Calculated properties

polar orthorhombic HfO2 (space group 29) with cation-site Mg at 3.12% and compensating O vacancies on 1.56% of the O sublattice, clamped to the polar phase's (001) plane at +1% biaxial strain, in its own lowest orientation, one quasi-random Hf31MgO63 cell by r2SCAN+rVV10 => average Bader charge of Mg 1.77 e, average Bader charge of Hf 2.73 e, average Bader charge of O -1.37 e
tetragonal (P42/nmc) phase of ZrO2 doped with Mg on 6.25% of cation sites, with 3.12% of the O sites vacant for charge compensation, clamped to the polar phase's (001) plane at +2% biaxial strain, in its own lowest orientation, one quasi-random Zr30Mg2O62 cell by r2SCAN+rVV10 (remark: the tetragonal cell is distorted, and is tetragonal only on average) => average Bader charge of Mg 1.77 e, average Bader charge of Zr 2.69 e, average Bader charge of O -1.36 e
P21/c Hf0.5Zr0.5O2 with 6.25% of the cations replaced by Mg, charge-balanced by O vacancies at 3.12% site concentration, stress-free, one quasi-random Hf15Zr15Mg2O62 cell by r2SCAN+rVV10 => average Bader charge of Mg 1.77 e, average Bader charge of Hf 2.71 e, average Bader charge of Zr 2.68 e, average Bader charge of O -1.36 e
tetragonal (P42/nmc) Hf0.5Zr0.5O2 with Mg on 3.12% of the cation sites and compensating vacancies on 1.56% of the O sites, clamped to the polar phase's (001) plane at 0% biaxial strain, in its own lowest orientation, one quasi-random Zr16Hf15MgO63 cell by r2SCAN+rVV10 => average Bader charge of Mg 1.77 e, average Bader charge of Hf 2.73 e, average Bader charge of Zr 2.69 e, average Bader charge of O -1.36 e
wurtzite-structure ZnO with 66.7% of its cation sites occupied by Mg, (0001) film at 0% biaxial strain, one quasi-random Mg32Zn16O48 cell by r2SCAN+rVV10 => average Bader charge of Mg 1.73 e, average Bader charge of Zn 1.27 e, average Bader charge of O -1.58 e
polar orthorhombic (Pca21) ZrO2 with Mg on 3.12% of the cation sites and compensating vacancies on 1.56% of the O sites, (111) film at -1% biaxial strain, one quasi-random Zr31MgO63 cell by r2SCAN+rVV10 => average Bader charge of Mg 1.77 e, average Bader charge of Zr 2.69 e, average Bader charge of O -1.35 e